| Crystal | Space group | Method | Formation enthalpy [eV/atom] |
|---|---|---|---|
| Er2LuC2 | P3m1 | r2SCAN | -0.5 |
| Ca2MoCu | Pmmn | r2SCAN | 0.0 |